{"formula": "H_O (one H on an O site) in amorphous In-Ga-Zn oxide with In:Ga:Zn = 5:1:3", "case": "average over sites", "xc": "HSE06 (relaxed in HSE06) + transition-state theory with r2SCAN prefactors", "remark": "a learned potential made the glass; not checked against measurements; in r2SCAN it would probably ionise first at some sites", "log10 of the rate in Hz at 100 °C for the lowest-barrier hop that takes H off a metal and into a hydroxyl, charge +1": -3.2, "log10 of the rate in Hz at 250 °C for the lowest-barrier hop that takes H off a metal and into a hydroxyl, charge +1": 1.4, "log10 of the rate in Hz at 400 °C for the lowest-barrier hop that takes H off a metal and into a hydroxyl, charge +1": 4.1}